{"formula": "MoVS₂Te₂", "sg": "P6̄m2", "xc": "PBE+D3(BJ)", "net spin moment [Bohr magnetons per atom]": 0.1}
{"formula": "Fe₂KAs₂", "sg": "I4/mmm", "case": "uniaxially strained by +1% along [100]", "xc": "DFT (PBE)", "net spin moment [Bohr magnetons per atom]": 0.3}
{"formula": "Mn₂SmSi₂", "sg": "I4/mmm", "case": "(001)-plane biaxial strain: -2%", "xc": "DFT (PBEsol)", "net spin moment [Bohr magnetons per atom]": 1.8}
{"formula": "orthorhombic FeSe", "sg": "Cmme", "case": "+0.75% biaxial strain in the (001) plane", "xc": "rVV10", "net spin moment [Bohr magnetons per atom]": 0.0}
{"formula": "NiAs2O6", "sg": "P-31m", "xc": "r2SCAN+rVV10", "net spin moment [Bohr magnetons per atom]": 0.2}
{"formula": "PtVTe₄", "sg": "C2/m", "case": "uniaxially strained by -0.75% along [001]", "xc": "DFT (LDA)", "net spin moment [Bohr magnetons per atom]": 0.2}
{"formula": "FeLi₃N₂", "sg": "Ibam", "case": "uniaxially strained by +2.4% along [010]", "xc": "DFT (PBEsol)", "net spin moment [Bohr magnetons per atom]": 0.1}
{"formula": "V3GeSe8", "case": "sheet, +2.4% biaxial strain in its plane", "xc": "DFT (LDA)", "net spin moment [Bohr magnetons per atom]": 0.0}
{"formula": "Ba2RuTaO6", "sg": "P4/mmm", "case": "+3.6% biaxial strain in the (001) plane, other dimensions held", "xc": "DFT (LDA)", "net spin moment [Bohr magnetons per atom]": 0.1}
{"formula": "RhBaSrO₄", "sg": "I4mm", "case": "(001)-plane biaxial strain: +2.4%", "xc": "DFT (PBEsol)", "remark": "doubtful", "net spin moment [Bohr magnetons per atom]": 0.1}
{"formula": "PdPtFe₂", "sg": "Pmmm", "xc": "DFT (r2SCAN)", "net spin moment [Bohr magnetons per atom]": 1.7}
{"formula": "V₁₁NaO₁₇", "sg": "Cm", "xc": "PBE+U", "net spin moment [Bohr magnetons per atom]": 0.1}